PBEsol gives the band of the O-H stretch of hydrogen-bonded OH bonded to Si (one mode per cell) at the reacting site after the step O-Hf(OMe)3* → O-HfH(OMe)2* + H2C=O (earlier: Hf(OMe)4 monomer binds at O-H and loses OMe as MeOH) on α-cristobalite SiO2(101) surface with 4.9 single silanol groups per nm² (1.6 nm² cell) (remark: another conformer than in r2SCAN+rVV10; the product may have lower forms) a mean length of the stretching bonds of 1.006 Å.